1. rhombohedral Bi1 Cl6 Cs1 Cu2 (No. 148), P = 0.5 GPa: r2SCAN meta-GGA calculated lowest direct band-gap energy E<sub>dir</sub> 2.357 eV
2. KRb3Tl2I6 (C2): PET-MAD-S 1.6 (machine-learned potential) E<sub>f</sub> -1.53 eV atom⁻¹
3. Zr3SnO8 (P-43m): DFT (PBEsol) lowest zone-centre optic mode frequency (negative when imaginary) 118.7 cm-1
4. trigonal O1 Ti6 (No. 162), +2% strain along [11-20], no Poisson relaxation: HISS DOS near E<sub>F</sub> (about ±0.2 eV) 0.449 states/eV per atom, E(ε) − E(0) 5.182 meV/atom, uniaxial stress (tension positive) 5.380 GPa